PBEsol predicts that In5P3As2 (No. 160) (+1.5% uniaxial strain along [0001], other dimensions held) has an energy relative to the unstrained cell of 2.036 meV/atom and a uniaxial stress, positive in tension of 1.671 GPa.
r²SCAN gives Co2CaSi4O12 (No. 5) a net moment of 0.42 μB per atom.
rigid-ion Morse (force field) gives SnTiSr2O6 (No. 123) (at 2 GPa) a volume of 12.6 Å³ per atom.
r²SCAN gives Hf3ZrSi2Ge2 (No. 25) a calculated band gap of 0.00 eV.